Simulation summary

Task: estimate the r2SCAN result for Mg segregated at the Σ5 (310)[001] symmetric tilt grain boundary in fcc Ir (one solute atom per 0.94 nm²) (remark: not checked against measurements).
Answer: free-surface segregation energy from a substitutional site in bulk Ir (negative if bound) (solute at its most stable site on either fracture surface) -1.56 eV

Q: What does r2SCAN give for Cu-segregated Ir(111)/Ti(0001) coincidence interface (one solute atom per 1.02 nm², matched at 16:13 surface cells, rotated by 13.9°, Ti strained by 2.7% and 2.7%) (remark: not checked against measurements; an idealized interface, with no sites tried inside the Ti; the interface's composition is only metastable; a lower structure may exist; the conductor would break within itself first)?
A: The free-surface segregation energy from a substitutional site in bulk Ir (negative if bound) (solute on the Ir fracture surface) is -0.44 eV.